Compound  Space group  System  Theory  Energy relative to the unstrained cell [meV/atom]  Uniaxial stress, positive in tension [GPa]
orthorhombic ordered HgSe$_{0.75}$S$_{0.25}$  No. 38  ε = -4.5% along [010], all other strain components zero  MACE-MPA-0 (machine-learned potential)  9.620  -2.247